First-principles data

| Crystal | Method | Stretched C–C distance of the dissociating bond in the transition state [angstrom] | Modulus of the imaginary harmonic frequency of the transition structure on a rigid slab [cm^-1] | net Bader charge of the adsorbate at the transition state [e] | E_ZPE(TS) − E_ZPE(IS) [eV] |
|---|---|---|---|---|---|
| CCHCHCHCHC_ad → 2 CHCHC_ad on Ru(10-15) | rev-vdW-DF2 | 1.92 | 470 | -1.35 | -0.06 |